gas-phase formation of MoO(CH3O)4 and HCl from MoO(CH3O)3Cl and CH3OH by protonolysis; ωB97X-D3(BJ); Mo-O distance (new bond in the first product) 1.90 Å; Mo-O Mayer bond order (new bond in the first product) 0.88; Hirshfeld charge on the Mo in the first product 1.00 e; H-Cl distance (new bond in the second product) 1.28 Å; H-Cl Mayer bond order (new bond in the second product) 0.99
SiO2/GaN(1-100) stack, Ga dangling bond (backed by three N) (charge 0; spin moment 1 μB; 0.7 Å into the GaN from the interface; nearest its centre are Ga at 0.0 Å, N at 2.0 Å and N at 2.0 Å) in a stack; PBEsol on HSE06 geometries (remark: atoms' shifts narrowly missed their lab check; one small model of the interface); initial-state O 1s binding-energy shift caused by the defect (mean over 2 atoms 3.2 Å from the defect's centre) 0.11 eV; initial-state Ga 2p binding-energy shift caused by the defect (mean over 2 atoms 3.3 Å from the defect's centre) 0.02 eV; initial-state N 1s binding-energy shift caused by the defect (one atom 3.4 Å from the defect's centre) 0.02 eV
amorphous Si2N2O terminated with 1.7 NH2, 3.4 OH and 3.4 NH groups per nm², etch step (*NH)2(*O)Si(OH) + HF(g) + H2O(g) → (*NH)2SiF(OH) + *OH + H2O(g) (HF breaking the Si-O back bond, with H2O as the proton's relay), fourfold-coordinated Si, initially 1.62/1.66 Å from its O neighbors and 1.70/1.73 Å from its N neighbors, 1.66 Å bond dissociates, 1.18 nm² simulation cell; rev-vdW-DF2//r2SCAN+rVV10 (remark: not checked against measurements; one patch of a glass that a learned potential made; one site of one small amorphous model; the surface is metastable, as it has a lower form); co-adsorption energy of both molecules before reaction (negative if bound) -1.55 eV
pristine rutile GeO2(110) after substitution of 2 Cl for each of 1.9 O/nm², reaction O(surface) + Cl2(g) → 2 Cl(surface) + 1/2 O2(g), 1.07 nm² slab cell; rev-vdW-DF2//r2SCAN+rVV10 (remark: not checked against measurements; sensitive to the slab's thickness); mean reaction energy (from zero up to this coverage) -0.37 eV
reaction AlH3(N(CH3)3)* → AlH3* + N(CH3)3* on Al-terminated Al3Ta(110) precovered with 15.1 F per nm², slab cell with a surface area of 1.4 nm²; harmonic transition-state theory on optB88-vdW//rev-vdW-DF2 (remark: the same calculation in rev-vdW-DF2 missed its lab check on clean surfaces' barriers; the layer has a lower arrangement that the search missed; the surface itself rearranges; counts from the reactant's rearranged layer; the top may be too high, as its layer is in a higher form than the reactant's; the search may have missed a lower arrangement of the layer; may include a further rebuilding of the surface; any barrier to entering the layer is left out; only an estimate, as no saddle converged; may be too fast, as any rise to the separated fragments isn't counted); log10 of the reaction probability per collision from the gas (300 °C, if the layer doesn't block it) 0.0
CH3NH2(ads) → CH3NH(ads) + H(ads) on Al/Cu-terminated η2-CuAl(001) in the b < c < a axis setting; harmonic transition-state theory on RPBE//rev-vdW-DF2; log10 of the forward rate constant in s⁻¹ (200 °C) 3.4; log10 of the forward rate constant in s⁻¹ (300 °C) 5.1; log10 of the forward rate constant in s⁻¹ (400 °C) 6.3; log10 of the backward rate constant in s⁻¹ (300 °C, per site at unit coverages) 3.2; log10 of the reaction probability per collision from the gas (300 °C) -5.2
α-cristobalite SiO2(101) with 4.9 single Si-OH groups per nm², etch step (*O)3Si(OH) + HF(g) + NH3(g) → (*O)2SiF(OH) + *OH + NH3(g) (HF breaking the Si-O back bond, with NH3 as the proton's relay), 1.63 nm² slab cell; r2SCAN+rVV10 (remark: other bonds change too; the saddle covers only a later part of the step); zero-point correction to the activation barrier (from the adsorbed state) -0.06 eV
zinc-blende GaAs (F-43m), As on Ga's site next to interstitial H, charge 0, spin 1/2, about C3v symmetry, nucleus: Ga with 4 As at 2.44 to 2.45 Å, 2.45 Å from the atom with the most spin, mean of 6 alike; PBEsol on HSE06 geometries (remark: this charge is never the stable one; rough, as it's sensitive to the k-mesh; the isotropic part lacks core polarization); isotropic ⁶⁹Ga hyperfine coupling a -5.06 MHz; axial ⁶⁹Ga hyperfine coupling b (A∥ = a + 2b) 0.56 MHz
Os (P63/mmc), free-standing 1.08 nm thick (0001) film, 5 atomic layers, with 7.7 N atoms/nm² adsorbed in an ordered layer on the top face; r²SCAN; relaxed interlayer spacing (layers 1 and 2 from the top) 2.131 Å; relaxed interlayer spacing (layers 2 and 3 from the top) 2.204 Å; relaxed interlayer spacing (layers 3 and 4 from the top) 2.159 Å
wurtzite GaN (P63mc), Be on Ga's site next to a vacancy of N, in its lowest form at each charge; HSE06 (remark: its two charges lie on unlike sites or axes; not checked against measurements); transition level above the valence band top at a hydrostatic volume change of -1.5% (+2/0) 0.913 eV; transition level above the valence band top at a hydrostatic volume change of +1.5% (+2/0) 1.124 eV; transition level above the valence band top at -2% biaxial strain in the (001) plane (+2/0) 0.584 eV; transition level above the valence band top at +2% biaxial strain in the (001) plane (+2/0) 1.298 eV; transition level above the valence band top at -1% strain under uniaxial stress along [100] in the most favourable orientation (+2/0) 0.925 eV; transition level above the valence band top at +1% strain under uniaxial stress along [100] in the most favourable orientation (+2/0) 1.064 eV
amorphous In-Ga-Zn oxide (In:Ga:Zn = 1:1:4), Zn atom (bonded to 4 O; 4.00 Å from the defect) at an O vacancy with one H 2.1 Å away (charge -1; as H on metal; the missing O was bonded to 1 Ga and 2 Zn; the metals nearest to the vacant site are Ga at 1.5 Å, Zn at 1.6 Å, Zn at 1.9 Å, Ga at 3.3 Å and Zn at 3.4 Å); LAK on r2SCAN geometries (remark: such values missed their lab check; a learned potential made the glass; it may ionize in a larger cell; metals trap two of the electrons, and in HSE06 such forms are almost never as stable as charge +1); quadrupole coupling C_Q of ⁶⁷Zn 13.9 MHz
the aqueous oxidation of the Ge-H bond of Ge(SiH3)(OH)2-H (a cluster model of SiGe) by H2O2, 3 further explicit waters, etchant at 1 mol/L, multistep oxidation; ωB97M-V/SMD//B3LYP-D4 (remark: this method missed its lab check; ωB97M-V's barriers for Ge and SiGe are far above those from measured etch rates); Gibbs energy barrier at 25 °C (largest rise from the reactants or any minimum reached first) 148.6 kJ/mol; log10 of the Eyring rate per bond in s⁻¹ (25 °C, 1 mol/L of etchant) -13.2; log10 of the second-order Eyring rate constant per bond in L mol⁻¹ s⁻¹ (25 °C, dilute limit) -13.2
amorphous Ga-Zn oxide (Ga:Zn = 2:1), Zn atom (bonded to 4 O; 3.41 Å from the defect) at interstitial H (charge +1; as a hydroxyl; nearest metals Zn at 2.4 Å, Zn at 2.5 Å, Ga at 2.6 Å, Zn at 2.7 Å and Ga at 3.0 Å); LAK on r2SCAN geometries (remark: such values missed their lab check; a learned potential made the glass; includes a lasting rearrangement of the glass); quadrupole coupling C_Q of ⁶⁷Zn -27.4 MHz
F_O in amorphous In-Ga-Zn-O (In:Ga:Zn = 1:4:1), at an O site with original bond lengths of 1.82, 2.03 and 2.18 Å (Ga–O) and 2.34 Å (In–O); DD-PBE0 (remark: a learned potential made the glass; not checked against measurements; one site in one model); Fermi level, counted upwards from the conduction band minimum, at which the ion takes two electrons and parts into a neutral O vacancy and a distant ion (charge +1) -0.32 eV
baddeleyite (ZrO2), (Ti_Zr + Va_O) complex, charge +1, spin 1/2, on the O site with 3 Zr at a mean 2.09 Å, about C1 symmetry, nucleus: Zr with 6 O at 2.00 to 2.25 Å, 3.59 Å from the atom with the most spin; DD-PBE0 on HSE06 geometries (remark: not checked against measurements); quadrupole coupling eQVzz/h of ⁹¹Zr -51.7 MHz
Ru(0001) with 0.25 ML of O in hcp hollows, (2×2), band of the rock of CH3 bonded to Si (mixed with the antisymmetric Si-C stretch of CH3 bonded to Si; the 2nd highest in wavenumber of 3 such; 2 modes per cell) at the reacting site after the step SiMe3(NMe2) → SiMe3* + NMe2*, 1.0 nm² per periodic cell; r2SCAN+rVV10 (remark: such values missed their lab check in r2SCAN+rVV10; the product may have lower forms); harmonic wavenumber (intensity-weighted mean) 756 cm-1; harmonic wavenumber with D in place of H 619 cm-1
third saddle point on the path by which H3PO4 cleaves the Si–N bond of the silicon nitride model compound SiF3-NHSiH3 in water, no further explicit waters, etchant at 1 mol/L, associative path; at this point: Si-N breaks and H transfer; ωB97M-V/SMD//B3LYP-D4; Si-N Wiberg bond order (bond to the leaving group) 0.04; intrinsic atomic orbital charge on the central Si 2.15 e; intrinsic atomic orbital charge on the leaving N -1.03 e
A-type La2O3, (Ge_La + N_O) complex, charge +3, spin 1/2, on the O site with 4 La at a mean 2.39 Å, about C1 symmetry, nucleus: La with 7 O at 2.39 to 2.75 Å, 5.37 Å from the atom with the most spin; DD-PBE0 on HSE06 geometries; net spin on the atom (in its Voronoi cell) 0.001 electrons
Si(100)-(2×1) with one NH2 and one H coadsorbed on each dimer in a non-alternating arrangement along the row, O atom (in CH2O2; bonded to H and C) of reacted HCOOH (inserted into a surface Si-Si bond), adsorbate coverage of 0.85 per nm²; r2SCAN ΔSCF on r2SCAN+rVV10 geometries (remark: other products may be lower); core-level O 1s binding energy (from the vacuum level of the adsorbate-free surface, calibrated to one measured line) 536.81 eV
shorted FeCAP made of (001)-oriented Pca21 Hf0.5Zr0.5O2 and (100)-oriented, oxygen-terminated RuO2 electrodes, 8 cation planes thick, ordered alloy, rutile RuO2 strained to fit the film, abrupt single-domain model, polarization counted from cubic fluorite, with 1 O removed for each outermost cation at its top interface, polarized toward the top interface; TASK on r2SCAN+rVV10 geometries (remark: not checked against measurements; an electrode reconstructed; sensitive to spin in the reference capacitor; the reference film became distorted at an interface); shift of the top interface's electron barrier from the stoichiometric interface's 0.21 eV
the reaction Ti(N(CH3)2)3(Cp)* → Ti(N(CH3)2)3* + (Cp)* on Si-terminated C54-TiSi2(111) precovered with 4.4 I per nm², 1.82 nm² cell; harmonic transition-state theory on r2SCAN+rVV10//rev-vdW-DF2 (remark: the same calculation in rev-vdW-DF2 missed its lab check on clean surfaces' barriers; the layer rearranges into a higher form than its reference, and a lower one may exist; only an estimate, as no saddle converged; may be too fast, as any rise to the separated fragments isn't counted); log10 of the forward rate constant in s⁻¹ (200 °C) -6.5; log10 of the forward rate constant in s⁻¹ (300 °C) -3.5; log10 of the forward rate constant in s⁻¹ (400 °C) -1.3; log10 of the reaction probability per collision from the gas (300 °C, if the layer doesn't block it) -16.8
reaction of the F⁻ anion with GaF2(H2O)–NHGa(OH)2(H2O) (model compound for GaN) that cleaves the Ga–N linkage in water, microsolvated by 3 extra waters, 1 mol/L etchant, metal binds the entering ligand first; r2SCAN-D4/SMD//B3LYP-D4 (remark: this method missed its lab check; the metal has fewer neighbors than in many solids, so may react far more easily than its film; the metal may hold too few waters; ωB97M-V's barriers on metals are below measured ones; forms with a further bridge, which can be much lower, were left out); Gibbs energy barrier at 25 °C (largest rise from the reactants or any minimum reached first) 59.2 kJ/mol; log10 of the Eyring rate per bond in s⁻¹ (25 °C, 1 mol/L of etchant) 2.4
pristine NiSi(010) in the Pnma setting with b as the smallest lattice parameter, C atom (bonded to O and Co, and to Si of the surface) of intact adsorbed dicobalt hexacarbonyl tert-butylacetylene, adsorbate coverage of 0.44 per nm²; RPBE ΔSCF on r2SCAN+rVV10 geometries (remark: its lab check passed, but had no case like this; the thin slab distorts; the surface is metastable, as it has a lower form; partly dissociated, with a bond stretched by over 18%; a bond of the surface opens); core-level C 1s binding energy (from the Fermi level, calibrated to one measured line) 285.17 eV
Ge interstitial in hydrogenated amorphous silicon (a-Si:H, 10 at.% H), charge state 0, ground-state site in each structural model, averaged over models; DD-PBE0 on r2SCAN geometries (remark: not checked against measurements; a learned potential made the glass); solution energy (against a free Ge atom) -3.93 eV
hydroxylated rutile SnO2(110), with 4.7 terminal OH and 4.7 bridging OH per nm², ordered monolayer of the silanetriol C12H28O3Si (O-H* + R-Si(OH)3 → O-Si(OH)2R* + H2O, R = dodecyl), molecules packed at 4.66 per nm², 2 to a cell; rev-vdW-DF2 (remark: this kind of calculation missed its lab check; sensitive to the slab's thickness; the silanes aren't cross-linked; includes a rearrangement of the surface); monolayer thickness (from the uncoated surface's top atom to the molecules', not counting H) 15.0 Å
Y2O3(111) (bixbyite, Ia-3, clean surface), etch step CH3F(g) → CH3 (on 1 O) + F (on 3 Y) (CH3F breaking its C-F bond), A_cell = 1.94 nm²; transition-state theory on RPBE//r2SCAN+rVV10 (remark: not checked against measurements); log10 of the rate of crossing the barrier in s⁻¹ (from the gas at 1 Torr, per free site, 250 °C) -9.3; log10 of the rate of crossing the barrier in s⁻¹ (from the gas at 1 Torr, per free site, 600 °C) -4.3; log10 of the rate constant of crossing the barrier in s⁻¹ (from the adsorbed state, 25 °C) -11.7; log10 of the rate constant of crossing the barrier in s⁻¹ (from the adsorbed state, 250 °C) -1.4; log10 of the rate constant of crossing the barrier in s⁻¹ (from the adsorbed state, 600 °C) 4.1
baddeleyite-type HfO2, (La_Hf + Nb_Hf) complex, charge -1, spin 1/2, about C1 symmetry, nucleus: Hf with 7 O at 2.05 to 2.23 Å, 3.38 Å from the atom with the most spin; HSE06 (remark: hardly checked against measurements for such a metal; the isotropic part lacks core polarization); principal ¹⁷⁷Hf hyperfine value (smallest in size) 16.5 MHz; principal ¹⁷⁷Hf hyperfine value (middle in size) 17.2 MHz; principal ¹⁷⁷Hf hyperfine value (largest in size) 18.0 MHz
silicon monovacancy near the interface of Si4O5N2 with the (001) face of silicon, Si side of interface 1, d = 3.4 Å; TASK (remark: one site in one model; one charge is only metastable; the defect moves or rebonds away from this site; a nearby site is lower; a lower state of another sort isn't counted; the same calculation in HSE06 missed its lab check); transition level above valence band of Si (-2/-3) 1.29 eV
the aqueous cleavage of the Si-Si bond of Si(SiH3)(OH)2-SiH3 (a cluster model of silicon) by HF, 1 further explicit water, etchant at 1 mol/L, an alternative to the lowest path found, associative path; ωB97M-V/C-PCM//B3LYP-D4 (remark: this method missed its lab check); Gibbs energy barrier at 25 °C (largest rise from the reactants or any minimum reached first) 113.0 kJ/mol
subsurface interstitial S under the Al/Ru-terminated RuAl(110) surface, 1.3 S atoms/nm², most stable site up to 2.15 Å deep; rev-vdW-DF2 (remark: metastable, as a structure with a displaced host atom lies over 1 eV lower); vibrational frequency of S in the fixed host (lowest of three modes) 401 cm⁻¹; vibrational frequency of S in the fixed host (middle of three modes) 423 cm⁻¹; vibrational frequency of S in the fixed host (highest of three modes) 466 cm⁻¹
Si_3≡Si• with added O near the interface of nitrided SiO2 on Si(001), Si side of interface 1, d = 1.4 Å; HISS (remark: one site in one model; the site was built around H, so may be tight; a lower structure may be missing; the passivant also bonds to other atoms; the defect moves or rebonds away from this site; not checked against measurements); binding energy (positive if bound) relative to a free O atom (charge +1 before and after) 6.22 eV; binding energy (positive if bound) relative to a free O atom (charge 0 before and after) 5.79 eV; binding energy (positive if bound) relative to a free O atom (Fermi level at the VBM of Si) 6.22 eV; binding energy (positive if bound) relative to a free O atom (Fermi level at mid-gap of Si) 5.79 eV
gaseous nHexNH2, name: hexylamine; G0W0@ωB97X-D3(BJ)//ωB97X-D3(BJ); binding energy of occupied level 7 (counted from the highest, with levels of like energy grouped) 13.3 eV; binding energy of occupied level 8 (counted from the highest, with levels of like energy grouped) 13.7 eV; binding energy of occupied level 9 (counted from the highest, with levels of like energy grouped) 14.2 eV; binding energy of occupied level 10 (counted from the highest, with levels of like energy grouped) 14.8 eV; binding energy of occupied level 11 (counted from the highest, with levels of like energy grouped) 15.2 eV; binding energy of occupied level 12 (counted from the highest, with levels of like energy grouped) 15.7 eV